Hf3SiO8 in No. 215, (310)-oriented surface by r2SCAN meta-GGA => E_surf 1.6 J m-2
Mo2AlGe3 in P1, (2-12) surface by r2SCAN meta-GGA => E_surf 1.7 J m-2
ScAlN2 in No. 26, (110)-oriented surface by r2SCAN meta-GGA => E_surf 1.7 J m-2
Cu3GeSe4 in I-42m, (101) surface by r2SCAN meta-GGA => E_surf 0.5 J m-2
BaAs2P in C2/m, (110) surface by r2SCAN meta-GGA => E_surf 0.4 J m-2
Fe5Ga2Si in No. 123, (111)-oriented surface by r2SCAN meta-GGA => E_surf 1.8 J m-2
Zn15PbGe16As8P24 in No. 1, (001)-oriented surface by r2SCAN meta-GGA (remark: may be polar) => E_surf 0.8 J m-2
β-FeB, (210)-oriented surface by r2SCAN meta-GGA => E_surf 2.2 J m-2
MgNiIr in Imma, (103) surface by r2SCAN+rVV10 => E_surf 2.2 J m-2
Zn2Ge2AsP3 in No. 5, (101)-oriented surface by r2SCAN meta-GGA => E_surf 0.9 J m-2
Zr4NiZn in No. 97, (332)-oriented surface, spin polarization neglected by r2SCAN meta-GGA => E_surf 1.8 J m-2
Ba3Sr4O7 in Immm, (107) surface by r2SCAN+rVV10 => E_surf 0.6 J m-2
Bi3InSn2Se8 in No. 12, (201)-oriented surface by r2SCAN+rVV10 (remark: may be polar) => E_surf 0.4 J m-2
Cr7C3 in No. 62, (111)-oriented surface, spin polarization neglected by DFT (PBEsol) => E_surf 3.4 J m-2
ScMn2B2 in No. 139, (116)-oriented surface by r2SCAN meta-GGA => E_surf 2.6 J m-2
Ag16Sn7ReTe8S16 in No. 42, (011)-oriented surface by r2SCAN+rVV10 => E_surf 0.5 J m-2